Relaxed structures from a DFT study of F at the Σ27 (115)[1-10] symmetric tilt grain boundary in fcc Cu

They can include metastable forms and reference structures, such as a clean host or a free molecule. Learned potentials proposed many of the starting structures, and made any amorphous part.

A bicrystal and its third vector (Cu215F), relaxed in r2SCAN:
216
Lattice="7.5851 0 0 0 13.1378 0.0019 -0.0001 0.0036 25.0005" pbc="T T T"
Cu 2.518 7.567 0.286
Cu 5.046 7.567 0.288
Cu 7.575 7.567 0.286
Cu 1.254 2.953 0.72
Cu 3.783 2.956 0.724
Cu 6.31 2.956 0.724
Cu 1.254 5.504 1.006
Cu 3.782 5.505 1.006
Cu 6.311 5.505 1.006
Cu 2.518 10.715 0.961
Cu 5.047 10.714 0.964
Cu 7.575 10.716 0.961
Cu 1.254 12.797 1.396
Cu 3.782 12.795 1.396
Cu 6.311 12.795 1.396
Cu 1.254 8.723 2.043
Cu 3.781 8.722 2.043
Cu 6.312 8.722 2.043
Cu 2.519 1.598 2.292
Cu 5.047 1.597 2.292
Cu 7.575 1.598 2.292
Cu 2.518 4.097 2.641
Cu 5.047 4.097 2.645
Cu 7.576 4.096 2.641
Cu 2.518 6.682 3.006
Cu 5.047 6.682 3.009
Cu 7.575 6.682 3.006
Cu 1.254 10.98 3.095
Cu 3.781 10.979 3.096
Cu 6.313 10.979 3.096
Cu 1.254 0.137 3.823
Cu 3.782 0.138 3.823
Cu 6.312 0.138 3.823
Cu 1.254 2.55 4.242
Cu 3.784 2.548 4.245
Cu 6.31 2.548 4.245
Cu 2.519 9.147 4.181
Cu 5.047 9.147 4.179
Cu 7.575 9.147 4.181
Cu 1.254 4.983 4.616
Cu 3.778 4.981 4.614
Cu 6.315 4.981 4.614
Cu 1.254 7.341 5.243
Cu 3.782 7.339 5.242
Cu 6.312 7.339 5.242
Cu 2.517 11.633 5.175
Cu 5.047 11.633 5.17
Cu 7.577 11.633 5.175
Cu 2.518 0.912 5.821
Cu 5.047 0.908 5.825
Cu 7.576 0.912 5.821
Cu 3.782 9.862 6.25
Cu 6.311 9.862 6.25
Cu 2.518 3.293 6.255
Cu 5.047 3.291 6.253
Cu 7.576 3.293 6.255
Cu 1.254 9.859 6.25
Cu 2.518 5.678 6.688
Cu 5.047 5.672 6.673
Cu 7.576 5.678 6.688
Cu 2.521 8.085 7.328
Cu 5.047 8.085 7.319
Cu 7.572 8.085 7.328
Cu 1.254 12.389 7.255
Cu 3.78 12.388 7.253
Cu 6.314 12.388 7.253
Cu 1.255 1.61 7.89
Cu 3.783 1.603 7.895
Cu 6.312 1.603 7.895
Cu 1.255 4.044 8.273
Cu 3.783 4.037 8.263
Cu 6.311 4.037 8.263
Cu 2.523 10.587 8.32
Cu 5.047 10.588 8.314
Cu 7.571 10.587 8.32
Cu 1.254 6.444 8.686
Cu 3.785 6.444 8.678
Cu 6.309 6.444 8.678
Cu 3.792 8.747 9.394
Cu 6.302 8.747 9.394
Cu 1.254 8.795 9.364
Cu 2.519 13.039 9.495
Cu 5.047 13.028 9.499
Cu 7.576 13.039 9.495
Cu 2.517 2.485 9.868
Cu 5.047 2.481 9.867
Cu 7.578 2.485 9.868
Cu 2.522 4.978 10.217
Cu 5.047 4.982 10.209
Cu 7.572 4.977 10.217
Cu 1.255 10.993 10.472
Cu 3.781 10.989 10.461
Cu 6.314 10.989 10.461
F 1.255 7.257 10.855
Cu 3.804 6.912 11.103
Cu 6.29 6.912 11.103
Cu 1.255 1.067 11.495
Cu 3.782 1.075 11.498
Cu 6.313 1.075 11.498
Cu 2.544 9.002 11.549
Cu 5.047 8.992 11.532
Cu 7.55 9.002 11.549
Cu 1.255 3.627 11.787
Cu 3.78 3.634 11.789
Cu 6.315 3.634 11.789
Cu 2.519 12.145 12.222
Cu 5.047 12.148 12.214
Cu 7.576 12.145 12.222
Cu 2.514 5.591 12.766
Cu 5.047 5.589 12.788
Cu 7.58 5.591 12.766
Cu 1.255 10.171 13.22
Cu 3.784 10.184 13.219
Cu 6.31 10.184 13.219
Cu 2.519 2.423 13.458
Cu 5.047 2.426 13.454
Cu 7.576 2.423 13.458
Cu 3.774 7.64 13.506
Cu 6.321 7.64 13.505
Cu 1.255 7.614 13.562
Cu 1.255 0.349 13.898
Cu 3.785 0.348 13.896
Cu 6.31 0.348 13.896
Cu 1.255 4.434 14.52
Cu 3.783 4.426 14.532
Cu 6.311 4.426 14.532
Cu 2.517 11.55 14.789
Cu 5.047 11.542 14.786
Cu 7.577 11.55 14.789
Cu 5.047 9.048 15.143
Cu 2.522 9.054 15.143
Cu 7.573 9.054 15.143
Cu 2.523 6.461 15.517
Cu 5.047 6.466 15.514
Cu 7.572 6.461 15.517
Cu 1.255 2.177 15.589
Cu 3.782 2.173 15.59
Cu 6.313 2.173 15.59
Cu 1.254 13.016 16.32
Cu 3.785 13.014 16.319
Cu 6.309 13.014 16.319
Cu 2.518 4.01 16.67
Cu 5.047 4.009 16.671
Cu 7.577 4.01 16.67
Cu 1.255 10.605 16.743
Cu 3.783 10.604 16.742
Cu 6.312 10.605 16.742
Cu 1.255 8.172 17.117
Cu 3.782 8.17 17.115
Cu 6.313 8.17 17.115
Cu 2.519 1.522 17.669
Cu 5.047 1.525 17.668
Cu 7.575 1.522 17.668
Cu 1.254 5.812 17.748
Cu 3.782 5.811 17.747
Cu 6.312 5.811 17.747
Cu 2.518 12.246 18.322
Cu 5.047 12.245 18.32
Cu 7.576 12.246 18.321
Cu 1.254 3.294 18.746
Cu 3.782 3.297 18.744
Cu 6.312 3.297 18.744
Cu 2.519 9.863 18.754
Cu 5.047 9.861 18.752
Cu 7.575 9.863 18.754
Cu 2.519 7.477 19.182
Cu 5.047 7.477 19.181
Cu 7.575 7.477 19.182
Cu 1.254 0.774 19.754
Cu 3.783 0.775 19.751
Cu 6.31 0.775 19.751
Cu 2.518 5.064 19.831
Cu 5.047 5.064 19.83
Cu 7.576 5.064 19.831
Cu 1.254 11.554 20.391
Cu 3.783 11.555 20.391
Cu 6.31 11.555 20.391
Cu 2.52 2.581 20.817
Cu 5.047 2.582 20.817
Cu 7.574 2.581 20.817
Cu 1.254 9.119 20.761
Cu 3.783 9.119 20.762
Cu 6.311 9.119 20.762
Cu 1.254 6.707 21.183
Cu 3.783 6.708 21.182
Cu 6.311 6.708 21.182
Cu 1.254 4.411 21.909
Cu 3.782 4.414 21.907
Cu 6.312 4.414 21.907
Cu 2.519 0.118 21.99
Cu 5.047 0.12 21.992
Cu 7.574 0.118 21.99
Cu 2.519 10.67 22.363
Cu 5.047 10.67 22.364
Cu 7.575 10.67 22.363
Cu 2.519 8.17 22.713
Cu 5.047 8.17 22.715
Cu 7.575 8.17 22.713
Cu 1.254 2.155 22.956
Cu 3.782 2.158 22.958
Cu 6.311 2.158 22.958
Cu 1.254 6.229 23.608
Cu 3.782 6.23 23.608
Cu 6.311 6.23 23.608
Cu 2.519 4.148 24.04
Cu 5.046 4.148 24.039
Cu 7.574 4.148 24.04
Cu 1.254 12.083 23.994
Cu 3.783 12.082 23.996
Cu 6.31 12.082 23.996
Cu 1.254 9.53 24.282
Cu 3.782 9.531 24.283
Cu 6.311 9.531 24.283
Cu 2.518 1.007 24.717
Cu 5.046 1.008 24.718
Cu 7.574 1.007 24.717

A bicrystal and its third vector (Cu71F), relaxed in r2SCAN:
72
Lattice="2.5284 0 0 0 13.1378 0.0056 0.0001 0.0107 24.9656" pbc="T T T"
Cu 2.508 7.579 0.296
Cu 1.244 2.94 0.691
Cu 1.244 5.503 0.993
Cu 2.508 10.694 0.967
Cu 1.244 12.778 1.396
Cu 1.244 8.718 2.071
Cu 2.508 1.591 2.273
Cu 2.508 4.078 2.61
Cu 2.508 6.67 2.985
Cu 1.244 10.983 3.101
Cu 1.244 0.146 3.814
Cu 1.244 2.546 4.227
Cu 2.508 9.17 4.212
Cu 1.244 4.97 4.573
Cu 1.244 7.332 5.197
Cu 2.508 11.651 5.166
Cu 2.508 0.916 5.821
Cu 2.508 3.285 6.239
Cu 1.244 9.907 6.277
Cu 2.508 5.667 6.621
Cu 2.508 8.094 7.269
Cu 1.244 12.404 7.251
Cu 1.244 1.605 7.905
Cu 1.244 4.053 8.236
Cu 2.508 10.638 8.354
Cu 1.244 6.458 8.582
Cu 1.244 8.769 9.308
Cu 2.508 13.021 9.53
Cu 2.508 2.539 9.858
Cu 2.508 5.019 10.146
Cu 1.244 10.894 10.529
F 2.509 6.809 11.151
Cu 1.244 1.113 11.471
Cu 2.508 8.822 11.494
Cu 1.244 3.68 11.768
Cu 2.508 12.19 12.186
Cu 2.509 5.642 12.818
Cu 1.244 10.153 13.107
Cu 2.508 2.459 13.427
Cu 1.244 7.658 13.644
Cu 1.244 0.386 13.863
Cu 1.245 4.451 14.512
Cu 2.508 11.561 14.703
Cu 2.509 9.129 15.133
Cu 2.509 6.471 15.536
Cu 1.244 2.198 15.562
Cu 1.244 13.031 16.267
Cu 2.509 4.021 16.663
Cu 1.244 10.649 16.707
Cu 1.244 8.205 17.089
Cu 2.508 1.537 17.633
Cu 1.244 5.832 17.731
Cu 2.508 12.276 18.285
Cu 1.244 3.302 18.733
Cu 2.508 9.894 18.714
Cu 2.509 7.505 19.148
Cu 1.244 0.799 19.722
Cu 2.508 5.082 19.8
Cu 1.244 11.583 20.356
Cu 1.244 9.145 20.717
Cu 2.508 2.595 20.806
Cu 1.244 6.731 21.142
Cu 1.244 4.438 21.875
Cu 2.508 0.142 21.966
Cu 2.508 10.687 22.321
Cu 2.508 8.195 22.666
Cu 1.244 2.187 22.946
Cu 1.244 6.267 23.569
Cu 2.508 4.189 24.005
Cu 1.244 12.079 23.962
Cu 1.244 9.542 24.242
Cu 2.508 0.996 24.679
